Simulation summary

Within HSE06 hybrid DFT, Ba2HfVO6 (P4/mmm) is found to have a magnetic moment of 0.10 μB/atom.

Within RPBE, tetragonal ZnAuMn₂ (P4/mmm) (remark: not the ground state) is found to have a magnetic moment of 1.91 μB/atom.

Within DFT-LDA, orthorhombic Fe₂Mn (Cmmm) (+1% biaxial strain in the (001) plane) is found to have a magnetic moment of 1.67 μB/atom.

trigonal V₄Rb₂O₇ (P-31m) was studied in PBE+U, where its magnetic moment equals 0.61 μB/atom.